DFT results

Within PBEsol, InAlB2Sb4 (Cm) (biaxial ε_∥ = -1%, (001) plane) is found to have a longest distance from Sb to its first shell of neighbours of 2.692 Å and a strain normal to the (001) plane of 0.895 %.

Within r²SCAN+D3(BJ), Bi3SbTe6 (Pm) (ε_[100] = -2.4%, uniaxial) is found to have a longest distance from Sb to its first shell of neighbours of 3.236 Å and a mean transverse strain of 0.809 %.